First-principles data

crystal  symmetry  theory  calculated lowest direct bandgap [eV]
orthorhombic bismuth metasilicate  Cmc21  hybrid DFT (HSE06)  4.04